{"compound": "ordered CaZr0.5Ti0.5O3", "space_group": "Fm-3m, No. 225", "method": "PBEsol", "wavenumber of the lowest-lying optical phonon at the Brillouin zone centre (negative if imaginary) [cm-1]": -224.6}
{"compound": "chalcopyrite-type SnZnSb2", "system": "P = 4 GPa", "method": "MACE-MPA-0 (machine-learned potential)", "wavenumber of the lowest-lying optical phonon at the Brillouin zone centre (negative if imaginary) [cm-1]": 34.30}
{"compound": "ordered Fe3Ge0.5Si0.5", "space_group": "P4/mmm, No. 123", "method": "PET-OMat-S (machine-learned potential)", "wavenumber of the lowest-lying optical phonon at the Brillouin zone centre (negative if imaginary) [cm-1]": 148.8}
{"compound": "NbSe2", "system": "isolated sheet", "method": "vdW-DF2", "wavenumber of the lowest-lying optical phonon at the Brillouin zone centre (negative if imaginary) [cm-1]": 109.0}
{"compound": "NbW", "space_group": "Cmmm", "method": "MACE-MPA-0 (machine-learned potential)", "wavenumber of the lowest-lying optical phonon at the Brillouin zone centre (negative if imaginary) [cm-1]": 156.9}
{"compound": "Ge5Si", "space_group": "P3m1", "system": "at 1 GPa", "method": "PBEsol", "wavenumber of the lowest-lying optical phonon at the Brillouin zone centre (negative if imaginary) [cm-1]": 54.07}
{"compound": "MgCdAl4O8", "space_group": "F-43m", "method": "PBEsol", "wavenumber of the lowest-lying optical phonon at the Brillouin zone centre (negative if imaginary) [cm-1]": 162.7, "orientationally averaged electronic relative permittivity εr,∞": 3.401, "long-wavelength index of refraction (isotropic average)": 1.844, "signed birefringence (nε − nω)": 0.000}
{"compound": "2H-SiC", "space_group": "P63mc", "system": "-0.5% uniaxial strain along [11-20]", "method": "PBEsol", "wavenumber of the lowest-lying optical phonon at the Brillouin zone centre (negative if imaginary) [cm-1]": 252.8}
{"compound": "MoSSe", "space_group": "P-3m1, No. 164", "system": "under biaxial strain of -4.5% in the (0001) plane", "method": "MACE-MPA-0+D3(BJ) (machine-learned potential)", "wavenumber of the lowest-lying optical phonon at the Brillouin zone centre (negative if imaginary) [cm-1]": 17.75}
{"compound": "rutile-type MnF2", "method": "PW91", "remark": "not the ground state", "wavenumber of the lowest-lying optical phonon at the Brillouin zone centre (negative if imaginary) [cm-1]": -55.04}
{"compound": "hexagonal Na3Sb", "space_group": "P63/mmc, No. 194", "system": "ε_[1-100] = +1%, uniaxial", "method": "vdW-DF-cx", "wavenumber of the lowest-lying optical phonon at the Brillouin zone centre (negative if imaginary) [cm-1]": 48.55}
{"compound": "ordered Mg0.5Hg0.5Se0.5Te0.5", "space_group": "P3m1, No. 156", "method": "SevenNet-0 (machine-learned potential)", "wavenumber of the lowest-lying optical phonon at the Brillouin zone centre (negative if imaginary) [cm-1]": 33.99}